Calculated properties

YSc2InN4 (I-4m2, no. 119), substitutional Ti on the Sc site (site 2 of 2), x_Ti = 25% / LDA (remark: doubtful) / net μ_spin per cell 0.000 μB / maximum local spin moment 0.000 μB